Simulation summary

Calculations on a substitutional arsenic impurity at the phosphorus site (8-fold site) in HgP<sub>2</sub>Sr<sub>2</sub> [Cmc2<sub>1</sub>] (1 in 12) with r2SCAN+SOC (remark: doubtful: it includes the strain energy of another functional's geometry) yield a substitution energy E<sub>sub</sub> of -0.17 eV.

With r2SCAN, we obtain for a substitutional iron impurity at the manganese site (site 1 of 3) in GaMn [R-3m] (1 in 13) a substitution energy E<sub>sub</sub> of -0.35 eV.

Calculations on Rh substituting for In in hexagonal InGaO3 [P63/mmc] (1 in 6) with r2SCAN yield a substitution energy E<sub>sub</sub> of 2.36 eV.

Calculations on a substitutional lead impurity at the aluminum site in Heusler AlAu<sub>2</sub>Sc (1 in 8) with HSE06 (remark: doubtful: it includes the strain energy of another functional's geometry) yield a substitution energy E<sub>sub</sub> of 0.97 eV.

Calculations on Ca substituting for Ag in AgCu2PS4 [Pmn21] (1 in 4) with vdW-DF2 (remark: doubtful: it includes the strain energy of another functional's geometry) yield a substitution energy E<sub>sub</sub> of -2.94 eV.

With HSE06, we obtain for a substitutional arsenic impurity at the nitrogen site in AlLa<sub>3</sub>N [R-3m] (1 in 7) a substitution energy E<sub>sub</sub> of 1.81 eV.

Calculations on a substitutional indium impurity at the tin site in chalcopyrite cadmium tin arsenide [I-42d] (1 in 8) with BLYP (remark: doubtful: it includes the strain energy of another functional's geometry) yield a substitution energy E<sub>sub</sub> of 0.20 eV.

Calculations on a substitutional sodium impurity at the silver site in chalcopyrite silver aluminum selenide (1 in 10) with MACE-MPA-0+D3(BJ) (machine-learned potential) yield a substitution energy E<sub>sub</sub> of -1.70 eV.

With HSE06, we obtain for substitutional lead (14-fold site) in omega-phase titanium (1 in 36) (remark: doubtful: it includes the strain energy of another functional's geometry) a substitution energy E<sub>sub</sub> of 0.17 eV.

With HSE06, we obtain for a substitutional tantalum impurity at the zirconium site in Ba<sub>2</sub>O<sub>6</sub>TiZr [P4mm] (1 in 4) (remark: doubtful: it includes the strain energy of another functional's geometry) a substitution energy E<sub>sub</sub> of 2.36 eV.

Calculations on a substitutional tin impurity at the indium site (6-fold site) in CsIn<sub>3</sub> [F222] (1 in 18) with HSE06 yield a substitution energy E<sub>sub</sub> of 0.40 eV.

Calculations on Sb substituting for Ge in BaAuAl2Ge [I4mm] (1 in 5) with TM (remark: doubtful: it includes the strain energy of another functional's geometry) yield a substitution energy E<sub>sub</sub> of -0.02 eV.